Q: What does r2SCAN+rVV10 give for NaSb (10-1) (space group P21/c, #14)?
A: The surface energy is 0.34 J/m².

Task: estimate the r2SCAN result for the (310) surface of La5As4H (space group I4/m).
Answer: surface energy 0.63 J/m²

Task: estimate the r2SCAN result for the (102) surface of MnRu2Ga2Ge (space group P4mm).
Answer: surface energy 1.45 J/m²

Q: What does r2SCAN give for Gd2NF3 (110) (space group Ibam, #72) (remark: may be polar)?
A: The surface energy is 1.40 J/m².

Task: estimate the r2SCAN result for CaB2O4 (010) (space group P21, #4).
Answer: surface energy 0.94 J/m²

Task: estimate the r2SCAN result for Cs2LaF5 (001) (space group Pnma, #62).
Answer: surface energy 0.21 J/m²

Task: estimate the r2SCAN+rVV10 result for NdS2 (111) (space group P21/c, #14).
Answer: surface energy 0.80 J/m²

Task: estimate the r2SCAN result for BaTcO3 (100) (space group Pm-3m, #221).
Answer: surface energy 1.29 J/m²

Q: What does r2SCAN+rVV10 give for the (11-1) surface of BiInS2 (space group P21/m)?
A: The surface energy is 0.34 J/m².

Task: estimate the r2SCAN+rVV10 result for InMo3S3 (31-40) (space group P63/m, #176).
Answer: surface energy 0.32 J/m²

Q: What does r2SCAN give for InGe2As (001) (space group I-42d, #122)?
A: The surface energy is 0.61 J/m².

Task: estimate the PBEsol result for Fe2Pd3CuAl6 (0001) (space group P-3m1, #164).
Answer: surface energy 1.48 J/m²

Q: What does r2SCAN give for the (111) surface of Cu2NbSbO6 (space group C2/m)?
A: The surface energy is 0.64 J/m².

Task: estimate the r2SCAN result for Cu3Zn2Ga3S8 (111) (space group P-4, #81) (remark: may be polar).
Answer: surface energy 0.75 J/m²

Task: estimate the r2SCAN result for the (111) surface of CaY2O4 (space group Fd-3m).
Answer: surface energy 1.55 J/m²

Task: estimate the r2SCAN+rVV10 result for TiMnOsAl (111) (space group F-43m, #216).
Answer: surface energy 2.41 J/m²